First-principles data

Crystal & Symmetry & System & Method & Electron effective mass [m_0] \\
\hline
scandium niobate (ScNbO4) & #65 & +1.6% axial strain in the [100] direction & HSE06 hybrid DFT & 0.83 \\
BiInLiCs & #160 & - & HSE06 hybrid DFT & 0.23 \\
ZnMgLi2N2 & #160 & - & rev-vdW-DF2 & 0.19 \\
NaSrHgBi & F-43m & - & HSE03 & 0.17 \\